DFT results

hydroxylated monoclinic HfO2(-111) with 2.3×10¹⁴ cm⁻² terminal and 2.3×10¹⁴ cm⁻² bridging OH groups, reaction O-H* + Mn(EtCp)2 → O-Mn(EtCp)* + EtCpH (first ligand exchange), 1.31 nm² surface cell
functional: r2SCAN+rVV10
remark: crowded by its periodic images
Bader charge of the reacting H atom at the transition state: 0.42 e
Bader charge of the reacting Mn atom at the transition state: 1.38 e

InN(0001)-2×2, N adatom structure, H-covered, reaction NH2(g) + H* → NH3(g) (abstraction by a radical) at a surface N adatom, 1.30 nm² surface cell
functional: r2SCAN+rVV10
Bader charge of the reacting H atom at the transition state: 0.50 e

β-Si3N4(0001) with 6.0 NH2 and 6.0 NH per nm², reaction N-H* + BF3 → N-BF2* + HF (first ligand exchange), 1.50 nm² cell
functional: r2SCAN+rVV10
remark: charges from the smooth valence density
Bader charge on the reacting H atom in the transition state: 0.67 e
Bader charge on the reacting B atom in the transition state: 2.41 e
Bader charge on the reacting F atom in the transition state: -0.79 e

bixbyite In2O3(111) ALD starting surface with 3.4 bridging hydroxyls (OH) per nm², reaction O-H* + In(EtCp) → O-In* + EtCpH (first ligand exchange), 1.78 nm² surface cell
functional: r2SCAN+rVV10
Bader charge of the reacting H atom at the transition state: 0.34 e
Bader charge of the reacting In atom at the transition state: 0.72 e

hydroxylated α-Al2O3(0001) with 15.3 bridging OH per nm², reaction OH* + H2O2 → OOH* + H2O (surface group's replacement), 1.37 nm² supercell
functional: r2SCAN+rVV10
remark: charges from the smooth valence density
Bader charge on the reacting H atom in the transition state: 0.65 e